{"formula": "LaYO3", "sg": "P3m1", "xc": "PBE", "E_f [eV atom⁻¹]": -3.43}